* amorphous In-Ga-Zn oxide (In:Ga:Zn = 2:3:1), In atom (neighbours O at 2.05, 2.10, 2.12, 2.13 and 2.21 Å; nearest metal Ga at 3.04 Å; 4.11 Å from the defect) at an O vacancy (charge +1; the missing O was bonded to 1 In and 2 Ga; nearest metals Ga at 1.8 Å, In at 2.0 Å, Ga at 2.2 Å, Zn at 3.0 Å and In at 3.2 Å): LAK on r²SCAN geometries (remark: not checked against measurements; a learned potential made the glass; the isotropic part lacks core polarization; this form is never the stable one in HSE06) isotropic ¹¹⁵In hyperfine coupling 43.4 MHz, principal ¹¹⁵In hyperfine value (smallest in size) 40.6 MHz, principal ¹¹⁵In hyperfine value (middle in size) 41.5 MHz, principal ¹¹⁵In hyperfine value (largest in size) 48.2 MHz
* amorphous In-Ga-Zn-O (In:Ga:Zn = 5:1:6), metal with the most spin at an O vacancy holding one H (charge 0; with one electron trapped on metals): LAK on r²SCAN geometries (remark: not checked against measurements; a learned potential made the glass; the isotropic part lacks core polarization; such forms are almost never the stable ones; most sites may ionize in a larger cell; some sites aren't minima in HSE06; some sites have a separate and much higher structure than the next lower charge's) isotropic ¹¹⁵In hyperfine coupling (mean over 9 sites where that is In) 3953 MHz, isotropic ¹¹⁵In hyperfine coupling (lowest of 9 sites where that is In) 1885 MHz, isotropic ¹¹⁵In hyperfine coupling (highest of 9 sites where that is In) 7740 MHz, scatter (1σ) of the isotropic ¹¹⁵In hyperfine coupling (over 9 sites where that is In) 1871 MHz, isotropic ¹¹⁵In hyperfine coupling (mean over the 3 sites where it's bonded to 3 O) 3776 MHz, isotropic ¹¹⁵In hyperfine coupling (mean over the 4 sites where it's bonded to 4 O) 2765 MHz